Computed values

reaction Ru(PhEt)(chd)* → Ru(cyclo[CH2CHCHCHCHCH])(PhEt)* + H* on Ru(0001) precovered with 3.8 NH per nm², 1.59 nm² cell, PhEt: ethylbenzene, chd: 1,3-cyclohexadiene by harmonic transition-state theory on r2SCAN+rVV10//rev-vdW-DF2 (remark: the same calculation in rev-vdW-DF2 missed its lab check on clean surfaces' barriers; may be too fast, as any rise to the separated fragments isn't counted) => log10 k_fwd (s⁻¹) at 200 °C 1.6, log10 k_fwd (s⁻¹) at 300 °C 3.6, log10 k_fwd (s⁻¹) at 400 °C 5.0
the reaction Nb(CH3)2Cl2* → Nb(CH3)Cl2* + CH3* on Si-terminated NbSi2(10-12) by harmonic transition-state theory on optB88-vdW//rev-vdW-DF2 (remark: the same calculation in rev-vdW-DF2 missed its lab check on barriers; the surface itself rearranges; only an estimate, as no saddle converged) => log10 k_fwd (s⁻¹) at 200 °C 12.7, log10 k_fwd (s⁻¹) at 300 °C 12.7, log10 k_fwd (s⁻¹) at 400 °C 12.7, base-10 logarithm of the per-site reverse rate constant in s⁻¹ at 300 °C and unit coverages 3.4
the reaction Ti(CH3)Cp2* → Ti(CH3)(Cp)* + (Cp)* on Al-terminated Al3Ti(110) by harmonic transition-state theory on RPBE//rev-vdW-DF2 (remark: DFT didn't follow the whole path) => log10 k_fwd (s⁻¹) at 200 °C 2.1, log10 k_fwd (s⁻¹) at 300 °C 4.2, log10 k_fwd (s⁻¹) at 400 °C 5.6, base-10 logarithm of the per-site reverse rate constant in s⁻¹ at 300 °C and unit coverages 0.9
SiBr2I* dissociation to SiBr2* + I* over the hexagonal MoSi2(10-11) surface with Si termination by harmonic transition-state theory on rev-vdW-DF2 (remark: this method missed its lab check on barriers; the surface itself rearranges) => log10 k_fwd (s⁻¹) at 200 °C 11.9, log10 k_fwd (s⁻¹) at 300 °C 12.1, log10 k_fwd (s⁻¹) at 400 °C 12.2, base-10 logarithm of the per-site reverse rate constant in s⁻¹ at 300 °C and unit coverages 4.7